Simulation summary

Within AM05, FeRuIr$_{6}$ intermetallic [Cmmm] (remark: not the ground state) is found to have a total magnetic moment per atom of 0.31 Bohr magnetons per atom.
Within r²SCAN+rVV10, FeNi$_{2}$Cu intermetallic [P4/mmm] is found to have a total magnetic moment per atom of 1.00 Bohr magnetons per atom.
Within HSE, CuZnHgBO$_{4}$ [I$\bar{4}$] is found to have a total magnetic moment per atom of 0.00 Bohr magnetons per atom.
Bi$_{3}$FeO (bismuth iron oxide) [Pm$\bar{3}$m] was studied in GGA-PBEsol (remark: not the ground state; doubtful), where its total magnetic moment per atom equals 0.51 Bohr magnetons per atom.
W$_{5}$Fe intermetallic [P4/mmm] was studied in LDA, where its total magnetic moment per atom equals 0.33 Bohr magnetons per atom.
Within r²SCAN, TaMn$_{2}$Ga intermetallic [P4/mmm] is found to have a total magnetic moment per atom of 0.79 Bohr magnetons per atom.
Within GGA-PBEsol, perovskite YRuO$_{3}$ ((010) biaxial strain, ε = +1.6%) is found to have a total magnetic moment per atom of 0.17 Bohr magnetons per atom.
Within r²SCAN+rVV10, FeRh2In [P4/mmm] (-4.5% uniaxial strain along [100], other dimensions held) is found to have a total magnetic moment per atom of 1.15 Bohr magnetons per atom.
Within r²SCAN+SOC, Co$_{2}$NiAl intermetallic [P4/mmm] (P = 12 GPa) is found to have a total magnetic moment per atom of 0.77 Bohr magnetons per atom.
Experiment gives Fe3Ge (Pm-3m) a saturation moment per atom of 1.65 μB (cubic). L12 Fe$_{3}$Ge was studied in HSE, where its total magnetic moment per atom equals 2.13 Bohr magnetons per atom.
Within HSE, PtFe$_{2}$Pd intermetallic [P4/mmm] is found to have a total magnetic moment per atom of 1.82 Bohr magnetons per atom.
MnCN$_{2}$ (manganese carbodiimide) [P$\bar{6}$m2] was studied in optPBE-vdW, where its total magnetic moment per atom equals 0.00 Bohr magnetons per atom.
ScVO$_{2}$Br$_{2}$ [Pmm2] was studied in HSE06+D3(BJ), where its total magnetic moment per atom equals 0.33 Bohr magnetons per atom.
Within GGA-PBEsol, LiFeBr4 [I-4] (on the lattice of LiFeCl4) is found to have a total magnetic moment per atom of 0.83 Bohr magnetons per atom.
MoRuNiAl [F-43m] was studied in HISS, where its total magnetic moment per atom equals 0.75 Bohr magnetons per atom.
Within TM, TaVIr$_{2}$O$_{8}$ (tantalum vanadium iridium oxide) [Immm] is found to have a total magnetic moment per atom of 0.07 Bohr magnetons per atom.
Sr2MnO2Cl2 [I4/mmm] (+0.8% uniaxial strain along [001]) was studied in LDA, where its total magnetic moment per atom equals 0.62 Bohr magnetons per atom.
Within r²SCAN, FeIr$_{3}$ intermetallic [P4/mmm] ((001) biaxial strain, ε = +1.5%) is found to have a total magnetic moment per atom of 0.00 Bohr magnetons per atom.
WNi3 [R-3m] was studied in r²SCAN, where its total magnetic moment per atom equals 0.49 Bohr magnetons per atom.
Zn$_{2}$Mn$_{2}$S$_{3}$Te [Pm] was studied in HSE, where its total magnetic moment per atom equals 0.00 Bohr magnetons per atom.
CrCu$_{5}$ intermetallic [Cmmm] was studied in HSE, where its total magnetic moment per atom equals 0.00 Bohr magnetons per atom.
Within r²SCAN, CsScMnCl$_{6}$ (cesium scandium manganese chloride) [P312] is found to have a total magnetic moment per atom of 0.56 Bohr magnetons per atom.
As measured, unstrained Fe (Im-3m) has a saturation moment per atom of 2.22 μB (bulk). A15 iron ((001) in-plane biaxial strain of +2.4%, no out-of-plane cell relaxation) was studied in GGA-PBEsol, where its total magnetic moment per atom equals 2.13 Bohr magnetons per atom.
Within r²SCAN, Zr$_{2}$VFe$_{3}$ intermetallic [R$\bar{3}$m] (P = 12 GPa) (remark: doubtful) is found to have a total magnetic moment per atom of 0.59 Bohr magnetons per atom.